{"compound": "RhAl8", "space_group": "I4/mmm, No. 139", "system": "(001) slab, t_film = 7.9 Å", "method": "DFT-r2SCAN", "surface energy [J/m²]": 1.2}
{"compound": "MgZr6Sn", "space_group": "P-6m2, No. 187", "system": "V_Zr[0] (site 1 of 2), cell size N_atoms = 24", "method": "DFT-r2SCAN", "mean outward shift of the defect site's first shell of neighbours [Å]": -0.029, "largest shift of a host atom [Å]": 0.133}
{"compound": "LaNiCuSi2", "space_group": "I-4m2", "system": "(100) surface, 4.1 Å film", "method": "DFT-HSE06", "calculated band gap [eV]": 0.0}
{"compound": "Nb5WCN5", "space_group": "Cm", "system": "neutral N vacancy (site 5 of 5), 36-atom cell", "method": "DFT-r2SCAN", "mean outward shift of the defect site's first shell of neighbours [Å]": 0.001, "largest shift of a host atom [Å]": 0.031}
{"compound": "L12 Ni3Fe", "space_group": "Pm-3m, No. 221", "system": "In_Ni, 8.33% In-doped", "method": "DFT-r2SCAN", "density of states within about 0.4 eV of the Fermi level [states/eV per atom]": 0.702, "spin polarisation near the Fermi level [%]": -56.66, "net spin moment of the cell [μB]": 19.45, "largest spin moment on one atom [μB]": 3.141}
{"compound": "Sn2Si5C6Ge", "space_group": "R3m, No. 160", "method": "optB86b-vdW", "remark": "doubtful: it includes the strain energy of another functional's geometry", "energy of formation [eV per atom]": 0.3}
{"compound": "ScPd5S", "space_group": "P4/mmm", "system": "neutral Sc interstitial, 28-atom cell, from the pure elements", "method": "optB88-vdW", "remark": "doubtful: it includes the strain energy of another functional's geometry", "defect formation energy [eV]": -0.4}
{"compound": "Pd2In3", "space_group": "C2/m, No. 12", "method": "DFT-PBEsol", "density of states within about 0.4 eV of the Fermi level [states/eV per atom]": 0.279}